First-principles data

WC predicts that neutral palladium on the iron site (next to 6 Ni, 2 Pd and 4 Pt) in Fe₃Ni₄PdPt₄ (Pm) (24-atom cell, from the pure elements) (remark: doubtful: it includes the strain energy of another functional's geometry) has a formation energy E_f of 0.4 eV.

MACE-MPA-0 (machine-learned potential) predicts that the (100) facet of Cd₂OSe (Cmc2₁) (5.6 Å film) has an E_surf of 0.5 J/m2.

PET-MAD-S 1.6 (machine-learned potential) predicts that the (101) surface of Mg5Y (P4/mmm) (6.7 Å film) has an E_surf of 0.9 J/m2.

PBEsol+DMFT gives Ag substituting for Fe in L12 Fe3Ga (Pm-3m) (1 in 24) a largest screened d-shell local moment in the paramagnetic phase of 1.889 μB and a largest instantaneous d-electron local moment of 2.380 μB.

DFT (r2SCAN) gives a neutral arsenic-site vacancy in AsLi₃ (P6₃/mmc) (24-atom cell, As-rich) a formation energy E_f of 4.3 eV.

BEEF-vdW gives zirconium-site hafnium (site 3 of 3) in RuZr₅ (P4/mmm) (1 in 20) a density of states within about 0.4 eV of the Fermi energy of 1.168 states/eV per atom.

DFT-PBEsol gives sulfur-site arsenic (site 3 of 3) in AlNiS₇Y₃ (P6₃) (1 in 14) a substitutional energy of 1.7 eV.

MACE-MPA-0 (machine-learned potential) gives S₄Sn₃Te₄Zr (P2/m) (remark: doubtful: it includes the strain energy of another functional's geometry) an energy of mixing ΔE_mix (reference states: ZrSn₃S₈ and ZrSn₃Te₈, both in space group P2/m) of 24.40 meV atom⁻¹.

r2SCAN+rVV10 gives the (112̄0) facet of AtCoO₆Ra (P312) (5.2 Å film) an E_surf of 0.7 J/m2.

LC-ωPBE gives manganese-site copper in MnS₄Sc₂ (C2/m) (1 in 4) (remark: doubtful) a calculated largest energy gap near the Fermi level of 5.118 eV and a calculated E_LUMO − E_HOMO of 5.118 eV.

DFT-PBEsol gives the (112̄0) facet of ordered Mg₀.₅Zn₀.₅S₀.₅Se₀.₅ (R3m) (8.0 Å film) an E_vac − E_VBM of 6.1 eV.

DFT (r2SCAN) predicts that Hf2Zr3N5 (I4/mmm) has an a of 3.226 Å and a lattice constant c of 22.81 Å.

DFT (r2SCAN) predicts that double perovskite Ca₂CrO₆Sb has a formation enthalpy of -2.6 eV/atom.

DFT-PBEsol gives FePt (Pmma) a net spin moment of 1.6 μB/atom. Measurements on FePt (L1_0, P4/mmm) find a saturation moment per atom of 1.7 μB (approximate value, magnetometry).

hybrid DFT (HSE06) gives oxygen-site fluorine (site 1 of 2) in CoNaNi₂O₆ (C2/m) (1 in 30) (remark: doubtful) a calculated E_LUMO − E_HOMO of 0.339 eV.

DD-RSH-CAM+SOC predicts that selenium-site sulfur (site 4 of 5) in ordered CdSe₀.₈₇₅Te₀.₁₂₅ (Pm) (1 in 14) has a calculated largest energy gap near the Fermi level of 1.451 eV and a calculated E_LUMO − E_HOMO of 1.451 eV.

DFT (r2SCAN) gives a neutral iridium-site vacancy (next to 6 Al and 5 Cu) in Al₃Cu₃Ir₂ (P3m1) (32-atom cell) a density of states within about 0.4 eV of the Fermi energy of 0.346 states/eV per atom.

hybrid DFT (HSE06) predicts that Fe substituting for W in WRh3 (P63/mmc) (1 in 6) has a density of states within about 0.4 eV of the Fermi energy of 0.512 states/eV per atom, a spin polarisation in the vicinity of the Fermi level of 15.22 %, a net spin magnetic moment per cell of 6.798 μB and a maximum site-projected spin moment of 3.804 μB.

WC predicts that silicon-site ruthenium in hexagonal Si₂W (16.7% Ru) has a calculated E_LUMO − E_HOMO of 0.000 eV.

r2SCAN+SOC predicts that Cu substituting for Pb (site 3 of 3) in Pb3Sn2S4Se (C2) (1 in 15) (remark: doubtful: it includes the strain energy of another functional's geometry) has a substitutional energy of 1.0 eV.

DFT-PBEsol gives the (100) facet of IrNb (Pmma) (6.8 Å film) a density of states within about 0.2 eV of the Fermi energy of 1.141 states/eV per atom.

DFT-PBEsol gives a neutral sulfur-site vacancy (next to 6 Sc) in C₂HfS₂Sc₃ (P3m1) (32-atom cell) a density of states within about 0.4 eV of the Fermi energy of 0.352 states/eV per atom.

DFT-PBEsol predicts that the (100) facet of MoTa₃ (I4/mmm) (11.5 Å film) has a density of states within about 0.2 eV of the Fermi energy of 1.085 states/eV per atom.

PBEsol0 gives a neutral phosphorus-site vacancy (4-fold site) in Ca₃InNa₃P₄ (P6₃mc) (44-atom cell) a calculated E_LUMO − E_HOMO of 0.000 eV.